Simulation summary

Crystal; Space group; Theory; Remark; Mixing enthalpy with respect to I4/mmm CaPd₂P₄ and I4/mmm CaPd₂As₄ [meV per atom]
CaPd₂AsP₃; Imm2; HSE06 hybrid DFT; doubtful: the cell and its end members may not have kept one structure; 17.23
CaPd₂As₃P; Imm2; revTPSS; doubtful: it includes the strain energy of another functional's geometry; 13.25